DFT results

Calculations on ReTe$_2$ (rhenium ditelluride) (P$\bar{6}$m2, hexagonal) (same cell size and shape as WTe$_2$) with HSEsol yield a computed energy gap of 0.0 eV.
Calculations on ordered Hf$_{0.5}$Zr$_{1.5}$PbAs (P$\bar{6}$m2, hexagonal) with PBEsol yield a formation energy per atom of -0.7 eV per atom.
With PBE, we obtain for the strontium cobalt germanide Sr$_2$CoGe$_6$ (C2/m, monoclinic) a formation energy per atom of -0.3 eV per atom.
With rVV10, we obtain for C$_8$H$_{10}$N$_2$O$_6$ (P1, triclinic) (-2.4% [100] uniaxial strain) (remark: doubtful: the cell isn't fully relaxed) an average electron effective mass of 5.52 mₑ.
Calculations on ReO3-type uranium(VI) oxide with SevenNet-0 (machine-learned potential) yield a relative energy vs. the P212121 polymorph of -65.14 meV/atom.
With TASK, we obtain for the bismuth vanadium hydride BiVH$_6$ (R$\bar{3}$, rhombohedral) a total magnetic moment per atom of 0.2 Bohr magnetons per atom.
Calculations on MnFe$_8$Pt$_2$Pd intermetallic (Amm2, orthorhombic) (under +2.25% shear between [001] and [010]) with PBEsol (remark: not the ground state) yield a near-E$_F$ spin polarization of -25.82 %, a highest spin moment of any atom of 3.116 μB, a strain energy per atom of 0.005 meV/atom and a shear stress τ of -0.011 GPa.
Calculations on Sn$_4$TiSSe$_9$ (P3m1, trigonal) with rVV10 (remark: without LO-TO splitting) yield a highest Γ-point phonon frequency of 260 cm^-1.
With rev-vdW-DF2, we obtain for Zr$_3$VS$_3$Se$_5$ (P3m1, trigonal) a crystallographic density D$_x$ of 4.966 g/cm^3, a mean NN distance of 2.614 angstrom, a lattice parameter a of 3.564 angstrom, a cell length c of 24.79 angstrom and an average Zr-site bond length (6 nearest neighbors) of 2.667 angstrom.
Calculations on ZrTa3Pt2Ge4 (P-1) with SG4 (remark: doubtful: it includes the strain energy of another functional's geometry) yield a ΔE relative to the Cm configuration of -10.45 meV/atom.
Calculations on ordered Ga$_{0.2}$Al$_{0.8}$P$_{0.4}$Sb$_{0.5}$As$_{0.1}$ (C2, monoclinic) ((001) biaxial strain, ε = +1%) with PBEsol yield a computed energy gap of 0.6 eV.
With HSE06, we obtain for the potassium copper titanium selenide K$_2$Cu$_2$TiSe$_4$ (C222, orthorhombic) a computed smallest valence-to-conduction band gap at the same k-point of 2.451 eV and a median photon energy of the optical transitions of 6.117 eV.
Calculations on ZrTa$_2$Ti$_3$Sn$_3$ intermetallic (Amm2, orthorhombic) with HSE06 yield a DOS within ~0.2 eV of E$_F$ of 0.303 states/eV per atom.
Calculations on Bi2AlS4I (C2/m) (-2% biaxial strain in the (001) plane) with HSE06 yield a computed smallest valence-to-conduction band gap at the same k-point of 1.975 eV and a median photon energy of the optical transitions of 4.784 eV.
With r2SCAN-L, we obtain for ordered Mg$_{0.5}$Cd$_{0.5}$B$_2$ (Fmmm, orthorhombic) a DOS within ~0.4 eV of E$_F$ of 0.223 states/eV per atom.
Calculations on SiCl2F3I (Cmce) with r2SCAN+D4+SOC yield an average electron effective mass of 1.80 mₑ.